WNi9Ga2 in P4/mmm
functional: DFT (r2SCAN)
electric field gradient (EFG) Vzz at tungsten nuclei: 5.44 ×10²¹ V/m²
W quadrupolar asymmetry parameter ηQ: 0.00
electric field gradient (EFG) Vzz at gallium nuclei: 0.69 ×10²¹ V/m²
Ga quadrupolar asymmetry parameter ηQ: 0.00
Ga quadrupolar coupling constant CQ (absolute value): 2.87 MHz
highest nuclear quadrupole resonance frequency of gallium: 1.44 MHz

Ag1 Mg2 O6 W1 in P1
functional: DFT (r2SCAN)
electric field gradient (EFG) Vzz at silver nuclei: -11.4 ×10²¹ V/m²
Ag quadrupolar asymmetry parameter ηQ: 0.42
electric field gradient (EFG) Vzz at tungsten nuclei: -19.0 ×10²¹ V/m²
W quadrupolar asymmetry parameter ηQ: 0.45

Li2AgRuF8 in Cmmm
functional: DFT (r2SCAN)
electric field gradient (EFG) Vzz at lithium nuclei: -0.045 ×10²¹ V/m²
Li quadrupolar asymmetry parameter ηQ: 0.43
Li quadrupolar coupling constant CQ (absolute value): 0.043 MHz
highest nuclear quadrupole resonance frequency of lithium: 0.022 MHz
electric field gradient (EFG) Vzz at silver nuclei: 6.44 ×10²¹ V/m²
Ag quadrupolar asymmetry parameter ηQ: 0.37

C₈H₂₄Cl₂N₂O in C2/c
functional: r²SCAN+rVV10
electric field gradient (EFG) Vzz at oxygen nuclei: -13.9 ×10²¹ V/m²
O quadrupolar asymmetry parameter ηQ: 0.76
O quadrupolar coupling constant CQ (absolute value): 8.62 MHz
highest nuclear quadrupole resonance frequency of oxygen: 2.37 MHz
electric field gradient (EFG) Vzz at nitrogen nuclei: 2.02 ×10²¹ V/m²
N quadrupolar asymmetry parameter ηQ: 0.14

Al3 Hf1 Ti3 in P6₃/m
functional: DFT (r2SCAN)
electric field gradient (EFG) Vzz at hafnium nuclei: 16.4 ×10²¹ V/m²
Hf quadrupolar asymmetry parameter ηQ: 0.00
Hf quadrupolar coupling constant CQ (absolute value): 1333 MHz
highest nuclear quadrupole resonance frequency of hafnium: 286 MHz
electric field gradient (EFG) Vzz at titanium nuclei: -2.48 ×10²¹ V/m²
Ti quadrupolar asymmetry parameter ηQ: 0.04

Dy1 Rh3 Si2 in P6/mmm
functional: DFT (r2SCAN)
electric field gradient (EFG) Vzz at rhodium nuclei: 4.85 ×10²¹ V/m²
Rh quadrupolar asymmetry parameter ηQ: 0.08
electric field gradient (EFG) Vzz at silicon nuclei: -4.04 ×10²¹ V/m²
Si quadrupolar asymmetry parameter ηQ: 0.00

C2 O6 Rb2 Sr1 in R-3m
functional: DFT (r2SCAN)
electric field gradient (EFG) Vzz at rubidium nuclei: 5.28 ×10²¹ V/m²
Rb quadrupolar asymmetry parameter ηQ: 0.00
Rb quadrupolar coupling constant CQ (absolute value): 17.0 MHz
highest nuclear quadrupole resonance frequency of rubidium: 8.52 MHz
electric field gradient (EFG) Vzz at strontium nuclei: -0.27 ×10²¹ V/m²
Sr quadrupolar asymmetry parameter ηQ: 0.00

Ni1 O6 Rh1 Y2 in P2₁/c
functional: r²SCAN+U
electric field gradient (EFG) Vzz at rhodium nuclei: -15.8 ×10²¹ V/m²
Rh quadrupolar asymmetry parameter ηQ: 0.28

Co3 Mn1 Te4 in P-43m
functional: DFT (r2SCAN)
electric field gradient (EFG) Vzz at cobalt nuclei: -2.39 ×10²¹ V/m²
Co quadrupolar asymmetry parameter ηQ: 0.18
Co quadrupolar coupling constant CQ (absolute value): 24.2 MHz
highest nuclear quadrupole resonance frequency of cobalt: 5.18 MHz
electric field gradient (EFG) Vzz at manganese nuclei: 0.81 ×10²¹ V/m²
Mn quadrupolar asymmetry parameter ηQ: 0.97

TiGaSb in P4/nmm
functional: DFT (r2SCAN)
electric field gradient (EFG) Vzz at titanium nuclei: 0.44 ×10²¹ V/m²
Ti quadrupolar asymmetry parameter ηQ: 0.00
Ti quadrupolar coupling constant CQ (absolute value): 2.60 MHz
highest nuclear quadrupole resonance frequency of titanium: 0.558 MHz
electric field gradient (EFG) Vzz at gallium nuclei: -1.07 ×10²¹ V/m²
Ga quadrupolar asymmetry parameter ηQ: 0.00

Ag2HgSI2 in Cmc21
functional: r²SCAN+rVV10
electric field gradient (EFG) Vzz at silver nuclei: -4.48 ×10²¹ V/m²
Ag quadrupolar asymmetry parameter ηQ: 0.64
electric field gradient (EFG) Vzz at sulfur nuclei: -10.0 ×10²¹ V/m²
S quadrupolar asymmetry parameter ηQ: 0.55
S quadrupolar coupling constant CQ (absolute value): 16.8 MHz
highest nuclear quadrupole resonance frequency of sulfur: 8.81 MHz

At1 Se1 Ta1 in F-43m
functional: r²SCAN+rVV10
electric field gradient (EFG) Vzz at astatine nuclei: -37.7 ×10²¹ V/m²
At quadrupolar asymmetry parameter ηQ: 0.07

C2 Hf3 N1 in Immm
functional: DFT (r2SCAN)
electric field gradient (EFG) Vzz at carbon nuclei: 0.19 ×10²¹ V/m²
C quadrupolar asymmetry parameter ηQ: 0.66
electric field gradient (EFG) Vzz at nitrogen nuclei: 0.48 ×10²¹ V/m²
N quadrupolar asymmetry parameter ηQ: 0.75
N quadrupolar coupling constant CQ (absolute value): 0.238 MHz
highest nuclear quadrupole resonance frequency of nitrogen: 0.223 MHz

YSc2ZrO in P4/mmm
functional: DFT (r2SCAN)
electric field gradient (EFG) Vzz at zirconium nuclei: -11.3 ×10²¹ V/m²
Zr quadrupolar asymmetry parameter ηQ: 0.11
Zr quadrupolar coupling constant CQ (absolute value): 48.2 MHz
highest nuclear quadrupole resonance frequency of zirconium: 14.4 MHz
electric field gradient (EFG) Vzz at oxygen nuclei: 0.70 ×10²¹ V/m²
O quadrupolar asymmetry parameter ηQ: 0.25

K2 O7 Zn6 in P4₂/mnm
functional: DFT (r2SCAN)
electric field gradient (EFG) Vzz at potassium nuclei: -0.98 ×10²¹ V/m²
K quadrupolar asymmetry parameter ηQ: 0.56
K quadrupolar coupling constant CQ (absolute value): 1.43 MHz
highest nuclear quadrupole resonance frequency of potassium: 0.754 MHz

Y2BiAs in P63/mmc
functional: r²SCAN+rVV10
electric field gradient (EFG) Vzz at yttrium nuclei: -1.87 ×10²¹ V/m²
Y quadrupolar asymmetry parameter ηQ: 0.00
electric field gradient (EFG) Vzz at bismuth nuclei: -3.45 ×10²¹ V/m²
Bi quadrupolar asymmetry parameter ηQ: 0.00
Bi quadrupolar coupling constant CQ (absolute value): 35.2 MHz
highest nuclear quadrupole resonance frequency of bismuth: 5.87 MHz

Ag2SiF6 in C2/m
functional: DFT (r2SCAN)
electric field gradient (EFG) Vzz at silver nuclei: 3.61 ×10²¹ V/m²
Ag quadrupolar asymmetry parameter ηQ: 0.97
electric field gradient (EFG) Vzz at silicon nuclei: 0.092 ×10²¹ V/m²
Si quadrupolar asymmetry parameter ηQ: 0.97

Ca1 Ga2 Sr1 Zn2 in P-3m1
functional: DFT (r2SCAN)
electric field gradient (EFG) Vzz at gallium nuclei: 9.48 ×10²¹ V/m²
Ga quadrupolar asymmetry parameter ηQ: 0.00
Ga quadrupolar coupling constant CQ (absolute value): 39.2 MHz
highest nuclear quadrupole resonance frequency of gallium: 19.6 MHz

Ho1 K1 S4 Si1 in P2₁
functional: DFT (r2SCAN)
electric field gradient (EFG) Vzz at potassium nuclei: 0.88 ×10²¹ V/m²
K quadrupolar asymmetry parameter ηQ: 0.45
K quadrupolar coupling constant CQ (absolute value): 1.28 MHz
highest nuclear quadrupole resonance frequency of potassium: 0.659 MHz
electric field gradient (EFG) Vzz at silicon nuclei: -1.08 ×10²¹ V/m²
Si quadrupolar asymmetry parameter ηQ: 0.64

CeZnPO in R-3m
functional: DFT (r2SCAN)
electric field gradient (EFG) Vzz at zinc nuclei: 2.40 ×10²¹ V/m²
Zn quadrupolar asymmetry parameter ηQ: 0.00
Zn quadrupolar coupling constant CQ (absolute value): 7.07 MHz
highest nuclear quadrupole resonance frequency of zinc: 2.12 MHz
electric field gradient (EFG) Vzz at phosphorus nuclei: -0.46 ×10²¹ V/m²
P quadrupolar asymmetry parameter ηQ: 0.00

Ba2 Co1 O8 P2 in P2₁/c
functional: r²SCAN+U
electric field gradient (EFG) Vzz at cobalt nuclei: 6.69 ×10²¹ V/m²
Co quadrupolar asymmetry parameter ηQ: 0.95
Co quadrupolar coupling constant CQ (absolute value): 68.0 MHz
highest nuclear quadrupole resonance frequency of cobalt: 13.1 MHz

In1 La5 Y2 in Fmm2
functional: DFT (r2SCAN)
electric field gradient (EFG) Vzz at yttrium nuclei: 4.28 ×10²¹ V/m²
Y quadrupolar asymmetry parameter ηQ: 0.08
electric field gradient (EFG) Vzz at indium nuclei: -1.95 ×10²¹ V/m²
In quadrupolar asymmetry parameter ηQ: 1
In quadrupolar coupling constant CQ (absolute value): 36.3 MHz
highest nuclear quadrupole resonance frequency of indium: 5.54 MHz

Au2 Ga2 Ni3 in R-3m
functional: DFT (r2SCAN)
electric field gradient (EFG) Vzz at gallium nuclei: 6.67 ×10²¹ V/m²
Ga quadrupolar asymmetry parameter ηQ: 0.00
Ga quadrupolar coupling constant CQ (absolute value): 27.6 MHz
highest nuclear quadrupole resonance frequency of gallium: 13.8 MHz

Cu1 Pd2 W1 in R3m
functional: DFT (r2SCAN)
electric field gradient (EFG) Vzz at tungsten nuclei: 7.58 ×10²¹ V/m²
W quadrupolar asymmetry parameter ηQ: 0.00
electric field gradient (EFG) Vzz at copper nuclei: -0.09 ×10²¹ V/m²
Cu quadrupolar asymmetry parameter ηQ: 0.00
Cu quadrupolar coupling constant CQ (absolute value): 0.488 MHz
highest nuclear quadrupole resonance frequency of copper: 0.244 MHz